First-principles data

According to DFT-HSE06, alpha-MgPd3 [I4/mmm] (at the r2SCAN equilibrium geometry) has a ballistic conductance per unit area across the (001) plane of 0.386 ×10¹⁵ S/m², a ballistic conductance per unit area across the (100) plane of 0.584 ×10¹⁵ S/m², a ballistic conductance per unit area across the (110) plane of 0.589 ×10¹⁵ S/m², a ballistic conductance per unit area across the (101) plane of 0.579 ×10¹⁵ S/m² and a ballistic conductance per unit area across the (111) plane of 0.584 ×10¹⁵ S/m².

According to DFT-HSE06, Ru2 Si1 [Pnma] (remark: not checked against measurements) has a ballistic conductance per unit area across the (111) plane of 0.631 ×10¹⁵ S/m² and an orientation-averaged ballistic conductance per unit area of 0.588 ×10¹⁵ S/m².